crystal; space group; case; functional; total spin magnetic moment of the cell [μ_B]; maximum spin magnetic moment on a single atom [μ_B]
Ti3Ni4As4; I-42m; neutral Ni-on-Ti antisite (site 2 of 2), 33-atom cell; DFT-r2SCAN; 2.002; 0.967